Computed values

[r2SCAN-L] Ta3W2 in I4/mmm, No. 139: mean density of states in a window of roughly ±0.2 eV centred on E_F = 0.912 states/eV per atom
[HSE06] CaNi2Ga in P6_3/mmc, No. 194: mean density of states in a window of roughly ±0.2 eV centred on E_F = 0.399 states/eV per atom
[SCAN] LaOsSi3 in I4mm, No. 107: mean density of states in a window of roughly ±0.2 eV centred on E_F = 0.343 states/eV per atom
[LDA] MgScIrPt in F-43m, No. 216 (remark: doubtful): mean density of states in a window of roughly ±0.2 eV centred on E_F = 0.309 states/eV per atom
[HISS] MgPtZn in Pm, No. 6: mean density of states in a window of roughly ±0.2 eV centred on E_F = 0.240 states/eV per atom
[r2SCAN+rVV10] V2Pd3 in I4/mmm, No. 139: mean density of states in a window of roughly ±0.2 eV centred on E_F = 0.964 states/eV per atom
[r2SCAN-L] Ni2AuGa in P4/mmm, No. 123, under biaxial strain of -2.4% in the (001) plane: mean density of states in a window of roughly ±0.2 eV centred on E_F = 0.439 states/eV per atom, Fermi velocity averaged over the Fermi surface = 2.070 10⁵ m/s, energy difference ΔE with respect to the unstrained lattice = 8.961 meV atom⁻¹, average in-plane stress (tensile positive) = -4.821 GPa
[LDA] Cu2HgGeTe2SSe in Cm, +2.4% uniaxial strain along [001]: mean density of states in a window of roughly ±0.2 eV centred on E_F = 0.094 states/eV per atom, energy difference ΔE with respect to the unstrained lattice = 3.001 meV atom⁻¹, axial stress under uniaxial loading (tensile positive) = 1.732 GPa
[GGA-PBEsol] YNbN2 in P63/mmc: mean density of states in a window of roughly ±0.2 eV centred on E_F = 0.021 states/eV per atom, arithmetic mean of the Voigt and Reuss shear moduli = 169.8 GPa, Young's modulus E in the Hill approximation = 416.1 GPa, elastic stiffness constant C11 = 458.4 GPa, elastic stiffness constant C12 = 145.1 GPa, elastic stiffness constant C13 = 137.3 GPa
[GGA-PBEsol] AlB4N4P in R3m, No. 160, sheared by +1.2% between the [11-20] and [1-100] axes: mean density of states in a window of roughly ±0.2 eV centred on E_F = 0.050 states/eV per atom, energy difference ΔE with respect to the unstrained lattice = 0.482 meV atom⁻¹, shear stress = 1.880 GPa
[vdW-DF3-opt2] Zr3S2Te4 in P3m1, No. 156: mean density of states in a window of roughly ±0.2 eV centred on E_F = 0.273 states/eV per atom
[r²SCAN] Y3SnC in Pm-3m, on the lattice of Y3PbC: mean density of states in a window of roughly ±0.2 eV centred on E_F = 0.422 states/eV per atom
[MGGAC] Fe2RuIn3 in P4/mmm, No. 123: mean density of states in a window of roughly ±0.2 eV centred on E_F = 0.601 states/eV per atom, degree of spin polarisation around E_F = -37.50 %, highest spin magnetic moment among all atomic sites = 2.538 Bohr magnetons
[r²SCAN] CoGa2 in P4/mmm, No. 123: mean density of states in a window of roughly ±0.2 eV centred on E_F = 0.507 states/eV per atom, Fermi velocity averaged over the Fermi surface = 5.546 10⁵ m/s, Drude ħω_p (rms average over x, y and z) = 5.921 eV, basal-plane Drude plasma energy ħω_p = 6.408 eV, intraband plasma energy for polarisation parallel to the c axis = 4.803 eV, ρ × λ (directional average) = 9.375 10⁻¹⁶ Ω m²
[GGA-PBEsol] MgRh2NiC in P4/mmm, No. 123: mean density of states in a window of roughly ±0.2 eV centred on E_F = 0.278 states/eV per atom
[optB86b-vdW] TiPd in P2_1/m, No. 11: mean density of states in a window of roughly ±0.2 eV centred on E_F = 1.073 states/eV per atom, Fermi velocity averaged over the Fermi surface = 2.970 10⁵ m/s
[r²SCAN] Ag2Cu5Al in I4/mmm, No. 139, lattice parameters set to Ag2Zn5Al values: mean density of states in a window of roughly ±0.2 eV centred on E_F = 0.253 states/eV per atom
[GGA-PBEsol] HfTaCd in P4/nmm, No. 129, lattice parameters set to HfTaAg values: mean density of states in a window of roughly ±0.2 eV centred on E_F = 0.686 states/eV per atom, Drude ħω_p (rms average over x, y and z) = 4.309 eV, basal-plane Drude plasma energy ħω_p = 4.774 eV, intraband plasma energy for polarisation parallel to the c axis = 3.185 eV, ρ × λ (directional average) = 12.33 10⁻¹⁶ Ω m², basal-plane ρλ = 10.25 10⁻¹⁶ Ω m²
[r2SCAN+rVV10] Ti3W3Au2 in R32, No. 155: mean density of states in a window of roughly ±0.2 eV centred on E_F = 0.897 states/eV per atom
[r2SCAN+SOC] Y2HfN3 in P-3m1, No. 164: mean density of states in a window of roughly ±0.2 eV centred on E_F = 0.180 states/eV per atom
[r2SCAN-L] Mo3B4 in Immm, No. 71, lattice parameters set to Ta3B4 values: mean density of states in a window of roughly ±0.2 eV centred on E_F = 0.532 states/eV per atom
[HSE06] TaMoCo6 in P-6m2, No. 187, lattice parameters set to TaMoRh6 values: mean density of states in a window of roughly ±0.2 eV centred on E_F = 0.369 states/eV per atom, degree of spin polarisation around E_F = -17.17 %, highest spin magnetic moment among all atomic sites = 2.224 Bohr magnetons
[r2SCAN+SOC] Ba2ZrFeO6 in Fm-3m, No. 225: mean density of states in a window of roughly ±0.2 eV centred on E_F = 0.156 states/eV per atom, highest spin magnetic moment among all atomic sites = 3.525 Bohr magnetons, maximum magnitude of the site-projected orbital moment = 0.009 Bohr magnetons
[rev-vdW-DF2] TiIr2Ga in Fm-3m, No. 225: mean density of states in a window of roughly ±0.2 eV centred on E_F = 1.334 states/eV per atom, Fermi velocity averaged over the Fermi surface = 1.774 10⁵ m/s